We ran DFT-LDA on ZrGeO4 [R-3m] (+3.6% shear strain between [1-100] and [0001]) and found that its CBM effective mass is 0.85 mₑ. We ran GGA-PBE on RuRh [C2/m, no. 12] (-0.8% biaxial strain in the (100) plane) and found that its d_max from Ru to its first coordination shell is 2.706 Å and its lattice strain perpendicular to the (100) planes is 0.373 %. When Hg4GaVO8 [F222, no. 22] is calculated with PET-OMAD-S+D3(BJ) (machine-learned potential), the cell volume per atom is 14.1 A^3/atom. When a 2D form of HfNBr is calculated with GGA-PBE, the mean distance to the closest neighbouring atom is 2.347 Å, the distance between the outermost atomic planes is 5.909 Å, the unit-cell edge length a is 3.584 Å, the cell length b is 4.150 Å and the ⟨d_NN⟩ (Hf site, 4-fold coordination) is 2.145 Å.